orthorhombic BC2P in P2221, -1.2% [100] uniaxial strain / DFT (PBE) / strain energy Es: 1.924 meV atom⁻¹ / longitudinal stress in uniaxial tension (+) or compression (−): -6.016 GPa